DFT results

Q: What does r²SCAN+rVV10 give for Cs₂BaZn₂Se₃S (Cm, no. 8)?
A: The me* is 0.29 m₀.

Task: estimate the M11-L result for Hf₃SSe₅ (R3, no. 146).
Answer: me* 0.63 m₀

Task: estimate the BLYP result for ordered Cs₀.₅Rb₀.₅CaSb (P4mm, no. 99).
Answer: me* 0.22 m₀

Q: What does r2SCAN meta-GGA give for Mg₂AlBiO₆ (R3, no. 146)?
A: The me* is 0.43 m₀.

Q: What does DFT (PBEsol) give for KLiRbIrH₆ (F-43m, no. 216)?
A: The me* is 0.46 m₀.

Task: estimate the r2SCAN meta-GGA result for SrTa2S6 (P-31m) (remark: doubtful).
Answer: me* 1.24 m₀

Task: estimate the SCAN result for ordered LiMg₀.₅Zn₀.₂₅Cd₀.₂₅As (I-42m, no. 121).
Answer: me* 0.12 m₀

Task: estimate the DFT (PBEsol) result for Sr₂GaO₃H (I4mm, no. 107).
Answer: me* 0.46 m₀

Q: What does r2SCAN meta-GGA give for La3LuAu4O4 (I4mm) (remark: doubtful: the gap is so narrow that the bands may be inverted)?
A: The me* is 0.11 m₀.

Task: estimate the DFT (PBEsol) result for Ba₂PdH₄ (I4/mmm, no. 139).
Answer: me* 0.57 m₀

Task: estimate the TASK result for Hf2PtNiGe2 (P-4m2).
Answer: me* 0.65 m₀

Task: estimate the LAK result for MgCd₂SSe₂ (Immm, no. 71) (remark: doubtful).
Answer: me* 0.25 m₀

Q: What does LDA (VWN) give for LiLuTe2 (R-3m)?
A: The me* is 0.38 m₀.

Q: What does r2SCAN meta-GGA give for ordered Mg₀.₁₂₅Cd₀.₂₅Zn₀.₆₂₅Te (P3m1, no. 156)?
A: The me* is 0.12 m₀.

Task: estimate the N12 result for ordered PbMgSe₀.₅S₀.₅Te (Pm, no. 6) (remark: doubtful).
Answer: me* 0.29 m₀

Task: estimate the LAK result for ScGaAl2N4 (Pmm2).
Answer: me* 0.58 m₀

Q: What does DFT (PBEsol) give for Cd3Zn2S4Te (Imm2)?
A: The me* is 0.10 m₀.

Task: estimate the HSE06 hybrid DFT result for Cs₂CaI₂Cl₂ (I4/mmm, no. 139).
Answer: me* 0.42 m₀

Q: What does optPBE-vdW give for Cs₅HBr₄ (I4/m, no. 87)?
A: The me* is 0.64 m₀.

Task: estimate the r2SCAN meta-GGA result for TiSiO₄ (Cmmm, no. 65).
Answer: me* 0.92 m₀

Q: What does DFT (PBEsol) give for Cs₂SI₄Br₂ (I4/mmm, no. 139) (remark: doubtful: the gap is so narrow that the bands may be inverted)?
A: The me* is 0.22 m₀.

Q: What does DFT (PBEsol) give for ordered AgScS₁.₅Se₀.₅ (C2, no. 5)?
A: The me* is 0.84 m₀.

Q: What does DFT (PBEsol) give for BaTiN₂ (I-42d, no. 122)?
A: The me* is 1.44 m₀.

Task: estimate the DFT (PBEsol) result for Li₂CaI₄ (C2/m, no. 12).
Answer: me* 0.74 m₀

Q: What does mTASK give for LaInSe₂ (R3m, no. 160) (remark: doubtful)?
A: The me* is 1.65 m₀.

Q: What does optB86b-vdW give for ordered AlP₀.₂Sb₀.₈ (R3m, no. 160)?
A: The me* is 0.14 m₀.

Task: estimate the BEEF-vdW result for Cd₃PbSTe₃ (P3m1, no. 156).
Answer: me* 0.26 m₀

Task: estimate the DFT-LDA result for LiSr₂O₆I (R-3, no. 148).
Answer: me* 0.70 m₀

Q: What does DFT-LDA give for ordered GaP₀.₂₅As₀.₂₅Sb₀.₅ (Pmm2, no. 25) (remark: doubtful: the gap is so narrow that the bands may be inverted)?
A: The me* is 0.02 m₀.

Q: What does mBJ give for ordered CsMg₀.₅Cd₀.₅As (P-4m2, no. 115)?
A: The me* is 0.27 m₀.

Task: estimate the HISS+SOC result for Li₂HgSiS₂Se₂ (Fmm2, no. 42).
Answer: me* 0.23 m₀

Task: estimate the optB86b-vdW result for Ga2SSe2 (I41md).
Answer: me* 0.20 m₀